PW91 run on indium(II) telluride, 2D slab finished: E_vac − E_VBM = 5.47 eV
PBE run on CaH4ZnO4, 2D slab, -0.5% biaxial strain in its plane finished: E_vac − E_VBM = 4.35 eV
HSE06@PBE run on WMoS4, sheet, -0.75% uniaxial strain in its plane, at right angles to a shortest lattice vector finished: E_vac − E_VBM = 5.97 eV
rSCAN run on cadmium(II) selenide, 2D slab (remark: doubtful) finished: E_vac − E_VBM = 5.80 eV
PBE+D3 run on GaTe, sheet, on the lattice of GaSe finished: E_vac − E_VBM = 4.45 eV
HSEsol run on WSSe, 2D slab (remark: doubtful) finished: E_vac − E_VBM = 5.53 eV
LDA run on moly disulfide, 2D slab, +1.6% uniaxial strain in its plane, at right angles to a shortest lattice vector finished: E_vac − E_VBM = 6.11 eV
PBEsol+D3(BJ)-ATM+SOC run on Al2SeS, 2D slab (remark: doubtful) finished: E_vac − E_VBM = 6.07 eV
HSE06@PBE run on BiSbS3, 2D slab, +3% biaxial strain in its plane (remark: doubtful) finished: E_vac − E_VBM = 6.63 eV
PBE run on SnScSbSe4, 2D slab (remark: doubtful) finished: E_vac − E_VBM = 4.96 eV
PBE run on ScSbSeTe2, sheet (remark: doubtful) finished: E_vac − E_VBM = 4.37 eV
PBE run on Si2AsP, sheet (remark: doubtful) finished: E_vac − E_VBM = 5.63 eV